First-principles data

With scalar-relativistic r2SCAN, we obtain for an isolated system of one neutral strontium atom and one neutral niobium atom (lowest-energy electronic state found) a HOMO energy at 0.3 Å of -4.32 eV, a HOMO energy at 0.35 Å of -1.01 eV, a HOMO energy at 0.4 Å of -2.68 eV, a HOMO energy at 0.45 Å of -5.07 eV, a HOMO energy at 0.5 Å of -5.48 eV and a HOMO energy at 0.6 Å of -4.90 eV.
With r2SCAN+rVV10//rev-vdW-DF2, we obtain for the fragmentation of adsorbed Ta(CH2)(CH3) into Ta(CH3) and CH2 adspecies on Si-terminated TaSi2(10-12) (remark: this method puts whole depositions too far uphill; the surface itself rearranges) a reaction energy E_rxn, non-interacting separate adsorbates of 0.14 eV.
Calculations on an unsupported ultrathin film of alpha-phase Al2O3 (corundum, R-3c) consisting of 6 cation layers parallel to (11-20) (H2O adsorbed on both surfaces at 4 per 36 Å² each, indexed to lattice parameters 4.8, 4.8 and 13.0 Å) with r2SCAN+rVV10 (remark: not checked against measurements; some molecules are loosely bound and turn easily; sensitive to the arrangement of H) yield an average bond length of 2-fold cation-coordinated OH at the termination with the lower vacuum level of 1.90 angstrom, an average Bader charge of OH bridging 2 cations on the termination with the lower vacuum level of -0.84 e, an average bond length of 3-fold cation-coordinated OH at the termination with the lower vacuum level of 1.95 angstrom, an average Bader charge of OH bridging 3 cations on the termination with the lower vacuum level of -0.87 e, a mean Bader charge of H2O bound to no cations (at the face with the lower vacuum level) of -0.01 e and an average bond distance d_avg on the lower-vacuum-level face for H2O coordinated by 1 cation of 1.92 angstrom.
With ωB97X-D3(BJ), we obtain for the gas-phase reaction Si(OCH3)3(CH2CH2CH3) + SiH3OH → Si(OCH3)2(OSiH3)(CH2CH2CH3) + CH3OH (second reactant: a molecular model of a lone silanol, in its smallest model; surface modeled: silica) an entropy change of the reaction at 298 K and 1 bar of -4.7 J/(mol K) and a zero-point energy correction to the reaction enthalpy of 1.9 kJ mol⁻¹.